Calculated properties

1. GeSi$_3$ (space group P3m1), Mg dopant on a Si site (next to 1 Ge and 3 Si), 1 out of 27: PET-OMAD-S (machine-learned potential) substitution energy E$_{sub}$ 1.78 eV
2. PdNiGe (palladium nickel germanide) (space group Amm2), (010)-oriented surface, 16.6 Å thick film: DFT (PBE) mean NN distance 2.407 Å, extent of the slab's atomic coordinates along the surface normal 15.31 Å, shortest interatomic distance 2.323 Å
3. SnSiGe$_2$ (11$\bar{2}$0) surface (space group R3m), slab thickness 4.1 Å, H-passivated: PBE+D3 (remark: doubtful: it includes the strain energy of another functional's geometry) E$_{surf}$ with the bulk solid and H$_2$ molecules as reference states 0.335 J/m²
4. TaSiC$_2$ (11$\bar{2}$0) surface (space group P3m1), 4.8 Å thick film: DFT (PBEsol) E$_{vac}$ − E$_F$ 4.36 eV